DFT results

According to DFT-LDA, KPbP (space group No. 74) (remark: doubtful: the cell and its end members may not have kept one structure) has a ΔE_mix vs. Fd-3m KPb2 and Fd-3m KP2 of -15.85 meV atom⁻¹.